First-principles data

Formula	Symmetry	Method	Density [g cm⁻³]	E_compound − E_competing phases [meV per atom]	Cohesive energy per atom [eV atom⁻¹]
Be3ZnGa4As4Te4	P2221	r2SCAN+rVV10	5.29	33	3.40